Within DFT (r2SCAN), In8AlGaP6Sb4 in C2 (+4.5% shear strain between [100] and [010]) is found to have an E_strain of 6.763 meV atom⁻¹ and a stress in shear of 1.716 GPa.
Within DFT-PBEsol, Zn2CdMg2Se5 in I-4m2 is found to have a calculated smallest direct gap of 1.359 eV.
Co3Ti5 in P4/mmm was studied in DFT (r2SCAN), where its formation energy from the elements equals -0.32 eV atom⁻¹.
Within hybrid DFT (HSE06), Pd2PtMg in P4/mmm is found to have a bulk modulus B of 155 GPa.
Within PET-MAD-S 1.6 (machine-learned potential), trizinc dinitride (Zn3N2) in R-3c is found to have a bulk modulus B of 153 GPa.
Ni2Pt2CoFe3 in Pmmm was studied in DFT (r2SCAN), where its net magnetic moment μ equals 1.62 μ_B/atom.
Within hybrid DFT (HSE06), L12 TiPd3 in Pm-3m (+2.4% biaxial strain in the (111) plane) (remark: doubtful: the average over energy may be far from the value at the Fermi level itself, and can even change the other way) is found to have a mean density of states in a window of roughly ±0.2 eV centred on EF of 0.324 states/eV per atom and a ⟨vF⟩ of 3.066 10⁵ m/s.
Within DFT (r2SCAN), dimanganese boride (Mn2B) in I4/mcm (-1.5% biaxial strain parallel to (001)) is found to have an a of 4.947 Å, a cell length c of 4.127 Å, a ρ_calc of 7.938 g/cm³, an average nearest-neighbor distance ⟨dNN⟩ of 2.105 Å, a minimum first-shell distance around Mn of 2.125 Å and a longest Mn–neighbour distance in the first coordination sphere of 2.628 Å. Experimentally, unstrained Mn2B (CuAl2 type, I4/mcm) has a density of 7.2 g/cm³ (directly measured, not X-ray, direct density measurement). Experimentally, unstrained Mn2B (tetragonal, I4/mcm) has a = 5.149, c = 4.209 Å.
Cu3Ti in Fm-3m was studied in AM05, where its mean density of states in a window of roughly ±0.2 eV centred on EF equals 0.755 states/eV per atom and its ⟨vF⟩ equals 3.256 10⁵ m/s.
Within DFT (r2SCAN), ScSn2TaO6 in P4/mmm is found to have a formation energy from the elements of -2.41 eV atom⁻¹.
Within r2SCAN+D3(BJ), ZnBiPTe in R-3m (+1% biaxial strain parallel to (0001)) is found to have an atomic volume of 26.1 Å³/atom.
CsCl-type BiTh was studied in PET-MAD-S 1.6 (machine-learned potential), where its G_VRH equals 13.88 GPa, its isotropic Young's modulus in the Voigt–Reuss–Hill (VRH) scheme equals 38.97 GPa, its C11 equals 85.48 GPa, its C12 equals 58.40 GPa, its C44 equals 14.11 GPa and its Hill-averaged Poisson ratio equals 0.404.